Computed values

Co substituting for Ru at the Σ3 (111)[1-10] symmetric tilt grain boundary in CsCl-type RuAl, with 3.24 solute atoms per square nanometre by DFT (PBEsol) (remark: the functionals differ on the solute's moment) → μ(Co solute) 0.00 Bohr magnetons
Co substituting for Ni at the Σ3 (112)[1-10] symmetric tilt grain boundary in CsCl-type NiAl, 2.49 solute atoms per nm² by r2SCAN meta-GGA (remark: the solute's site lies off the boundary plane; the functionals differ on the solute's moment) → μ(Co solute) 1.11 Bohr magnetons